Simulation summary

At the r2SCAN+U level, CrNb2O6 (C2/m) shows an average QTAIM charge of Cr of 1.60 e, an average QTAIM charge of Nb of 2.80 e and an average QTAIM charge of O of -1.20 e.

At the DFT-r2SCAN level, CuSc₆As₂ (P6̄2m, hexagonal) shows an ε2 at 0.5 eV excluding the intraband (Drude) term of 23, an ε2 at 0.75 eV excluding the intraband (Drude) term of 17, an ε2 at 1 eV excluding the intraband (Drude) term of 27, an ε2 at 1.25 eV excluding the intraband (Drude) term of 22, an ε2 at 1.5 eV excluding the intraband (Drude) term of 22 and an ε2 at 2 eV excluding the intraband (Drude) term of 13.

At the DFT-r2SCAN level, Cs2Rb3OsO6 (C2/m) shows an energy above the ground-state hull of 17 meV per atom, a cohesive energy (E_coh) of 3.86 eV per atom, a density of 5.45 g/cc and a heat of formation with spin-orbit effects included of -1.465 eV per atom.

According to DFT-r2SCAN, Ga₆Rh₄Ca (P6̄m2, hexagonal) has an ε2 at 3 eV excluding the intraband (Drude) term of 9.9 and an ε2 at 5 eV excluding the intraband (Drude) term of 6.9.

According to DFT-r2SCAN, La3Cu2Si4 (C2/m) has an average QTAIM charge of La of 1.38 e, an average QTAIM charge of Cu of -0.53 e and an average QTAIM charge of Si of -0.78 e.

At the DFT-r2SCAN level, InZn₂Rh₄V (P4/mmm, tetragonal) shows a σ_abs/V for a small spherical nanoparticle in water at λ = 400–700 nm of 8.8 μm²/μm³ and a σ_abs/V for a small spherical nanoparticle in water at λ = 700–1350 nm of 3.4 μm²/μm³.

At the DFT-HSE06 level, CeCaAs₂ (R3̄m, rhombohedral) shows a computed E_gap of 1.06 eV.

At the DFT-r2SCAN level, Pt₂YGe₂ (C2/m, monoclinic) shows an unscreened free-carrier plasma energy ħω_p of 4.89 eV, a minimum principal-axis bare plasma energy ħω_p,min of 4.20 eV, a lowest plasmon frequency of 15.08 eV, a Q_LSP (−ε′/ε″) at 633 nm of 0.08, a solar absorptance αs (opaque) of 45 % and a daylight transmission at 10 nm thickness of 33 %.